Computed values

ordered BaSe0.8S0.2 (Immm, orthorhombic), Fe incorporated on the Ba sublattice, site 4i at 0 0 0.4, in the growth that favours it most by r²SCAN+rVV10 with HSE06 band edges => defect formation energy at mid-gap 1.84 eV
Rb3Pr3P4S16 (P-1), Cl on S's site, site 2i at 0.27 0.08 0.7, in the growth that favours it most by r²SCAN+rVV10 with HSE06 band edges => defect formation energy at mid-gap 1.23 eV
thortveitite-type magnesium pyrophosphate, Cu incorporated on the Mg sublattice, in the growth that favours it most by r²SCAN with HSE06 band edges => defect formation energy at mid-gap 0.31 eV
BaF6Sr2 (I4/mmm, tetragonal), Sm incorporated on the Sr sublattice, in the growth that favours it most by r²SCAN with HSE06 band edges => defect formation energy at mid-gap -2.68 eV
anhydrite (calcium sulfate), Cu interstitial, in the growth that favours it most by r²SCAN with HSE06 band edges (remark: further charges may be stable) => defect formation energy at mid-gap 3.08 eV
w-boron nitride, P incorporated on the N sublattice, in the growth that favours it most by r²SCAN with HSE06 band edges => defect formation energy at mid-gap 5.58 eV
Cu2ZnSnS4 (Pmn21), Zn on Cu's site, in the growth that favours it most by r²SCAN with HSE06 band edges (remark: further charges may be stable) => defect formation energy at mid-gap 0.45 eV
LiTaO3 (lithium tantalate) (Pnma, orthorhombic), F incorporated on the O sublattice, site 4c at 0.39 0.25 0.69, in the growth that favours it most by r²SCAN with HSE06 band edges (remark: further charges may be stable) => defect formation energy at mid-gap -0.85 eV